r²SCAN predicts that a neutral silver-on-palladium antisite in Sr₅Pd₂Ag (Fmmm) (32-atom simulation cell) has a mean radial displacement of the defect's first coordination shell (positive outward) of 0.064 Å and a maximum displacement of a host atom from its unrelaxed position of 0.081 Å.
DFT-LDA predicts that zinc substituting for magnesium in lithium niobate-type MgTiO₃ (substitution level 1/8) (remark: doubtful: it includes the strain energy of another functional's geometry) has a substitution energy of 3.1 eV.
r²SCAN gives strontium substituting for potassium in Rb₂KAg₃Sb₂ (R3̄m) (substitution level 1/4) a cell parameter a of 6.331 Å, a c lattice constant of 22.59 Å, a mean dopant–neighbour distance over the 18 closest atoms of 4.097 Å and a relative change in mean atomic volume of -2.467 %.
r²SCAN predicts that Zn substituting for Mg in MgMnAu2 (P4/mmm) (1 in 8) has a substitution energy of 0.7 eV.
PET-OMat-S (machine-learned potential) gives Sr₄Te₃ (R3̄m) a Voigt–Reuss–Hill shear modulus of 11.52 GPa, a Young's modulus (Voigt–Reuss–Hill average) of 29.65 GPa, a C11 of 39.33 GPa, a C12 of 14.59 GPa, a C13 of 15.87 GPa and a C33 of 36.97 GPa.
rev-vdW-DF2 gives the (110) surface of Mg5PdAg4 (P4/mmm) (9.2 Å film) a density of states N(E) averaged over approximately EF ± 0.2 eV of 0.426 states/eV per atom.
HSE gives a (110) slab of HfTiAuCu (P4mm) (4.6-Å-thick slab) a theoretical electronic band gap of 0.0 eV.
r²SCAN gives the (110) surface of Ni3AgAl4 (P4/mmm) (6.1 Å film) (remark: doubtful) a density of states N(E) averaged over approximately EF ± 0.2 eV of 0.419 states/eV per atom.
PBEsol+DMFT predicts that Ti₄AuGa₃ (P4/mmm) has a largest local d moment surviving at long times in the paramagnet of 0.309 μB, a largest instantaneous d-shell magnetic moment of 1.674 μB and a QP mass enhancement of 1.302.
HSE predicts that the (100) surface of HfZrSn2S8 (I-4m2) (8.3 Å film) has a theoretical Eg^dir of 1.481 eV.
DFT-LDA gives lithium substituting for silicon (site 2 of 2) in moganite (SiO₂) (substitution level 1/18) a total magnetization of the cell of 3 μB and a maximum local spin moment of 0.660 μB.
r²SCAN predicts that Ir substituting for Pt in TiTaPtAl3 (Amm2) (1 in 6) has a density of states N(E) averaged over approximately EF ± 0.4 eV of 0.476 states/eV per atom.